Calculated properties

Crystal	Space group	Case	Method	Result
Bi5La8Sb	I-4	Mössbauer hyperfine parameters of 121Sb	r²SCAN+rVV10	isomer shift against InSb (Sb) 1.29 mm/s; quadrupole coupling (Sb) -3.39 mm/s; field gradient Vzz (Sb) 7.74 ×10²¹ V/m²; field gradient's asymmetry (Sb) 0.00
NdPrCs2S4	P2/m	-	r²SCAN+rVV10 shifted to the HSE06 gap	refractive index at 589 nm (perpendicular to the ab plane) 2.22; refractive index at 589 nm (along b) 2.33; refractive index at 589 nm (along a) 2.33
GaNi10B3	Fm-3m	-	r²SCAN	calculated band gap 0.0 eV
MnS3O9	Cc	-	HSE	calculated band gap 3.2 eV
PdSrBa	Imma	-	r²SCAN	permittivity at 633 nm (ε1) -3.9; permittivity at 633 nm (ε2) 8.8
CsHgRhCl6	P312	-	r²SCAN+rVV10	electron mass (in the ab plane) 7.3 m_e; electron mass (along c) 8.8 m_e
IrBiS	Pca21	-	r²SCAN	electrons per atom (filled shells, S 3p) 4.4; band centre from the valence band top (filled shells, S 3p) -4.32 eV
plutonium trichloride	R-3	-	r²SCAN+rVV10	sizes of spin moments (with spin-orbit coupling, Pu) 4.53 μB
ZnRh5Hf6	Immm	-	r²SCAN	colour CIELAB (L*) 72; colour CIELAB (a*) 8; colour CIELAB (b*) 11; colour CIELAB (C*) 14
Ni8VB2	C2/m	-	r²SCAN	width of hyperbolic range 0.00 eV; mean interband ε2 from 800 to 2500 nm 51
V3RhS6	P-1	-	r²SCAN	bulk over shear modulus 1.40; longitudinal sound speed 5.96 km/s; transverse sound speed 3.60 km/s; mean sound speed 3.98 km/s; Debye temperature 464 K; minimum lattice thermal conductivity 1.1 W/(m K)
AlMnW	I4mm	-	r²SCAN	hydrostatic bulk modulus 180 GPa
Fe2KSe3	Cmcm	-	r²SCAN	electron density of states mass 6.5 m_e; effective density of conduction states at 300 K 4.1e+20 per cm³; distance to the next conduction band of its spin 0.00 eV; hole mass 1.4 m_e; hole density of states mass 2.1 m_e; effective density of valence states at 300 K 7.6e+19 per cm³
Al4Ta2Sc	I4/mmm	-	r²SCAN	volume 18 Å³ per atom
CoHfY2	Pnma	-	r²SCAN	nearest neighbours (Hf–Co) 2.43 Å; nearest neighbours (Y–Co) 2.79 Å
CsHSeO3	P-1	-	r²SCAN shifted to the HSE06 gap	refractive index at long wavelengths 1.69; electronic permittivity 2.85; refractive index at 589 nm 1.71; birefringence at long wavelengths 0.100; birefringence at 589 nm 0.109; Abbe number 44